N2OSiZr in Cc / PBEsol (remark: without LO-TO splitting) / highest phonon wavenumber at q = 0 (without LO–TO splitting) 1006 1/cm